Computed values

* Ti3Co2NiGe3 (space group Amm2): vdW-DF-cx (remark: doubtful: it includes the strain energy of another functional's geometry) E_f -0.63 eV/atom
* PtSeTe (space group P3m1): DFT (PBEsol) (remark: doubtful: it includes the strain energy of another functional's geometry) E_f -0.41 eV/atom
* MgCdGe2O6 (space group R3): SevenNet-0+D3(BJ) (machine-learned potential) E_f -1.90 eV/atom
* HfZrN (space group Pmn21): PET-OMAD-S (machine-learned potential) E_f -1.41 eV/atom